Simulation summary

[HSE06 with spin-orbit coupling] ZrCoBi (F-43m): SOC-included electronic gap at the HSE06 level = 1.24 eV, signed inversion gap at the HSE06 level (positive if normal, negative if inverted) = 2.16 eV
[HSE06 with spin-orbit coupling] YLiCs2Sb2 (P42/nmc): SOC-included electronic gap at the HSE06 level = 1.95 eV, signed inversion gap at the HSE06 level (positive if normal, negative if inverted) = 2.04 eV
[HSE06 with spin-orbit coupling] PdTlF3 (Pm-3m), spins: c: SOC-included electronic gap at the HSE06 level = 3.40 eV, signed inversion gap at the HSE06 level (positive if normal, negative if inverted) = 3.58 eV
[HSE06 with spin-orbit coupling] BiAuBa2 (Fm-3m): SOC-included electronic gap at the HSE06 level = 0.56 eV, signed inversion gap at the HSE06 level (positive if normal, negative if inverted) = 0.86 eV
[HSE06 with spin-orbit coupling] LaPdBi (F-43m): SOC-included electronic gap at the HSE06 level = 0.24 eV, signed inversion gap at the HSE06 level (positive if normal, negative if inverted) = 0.76 eV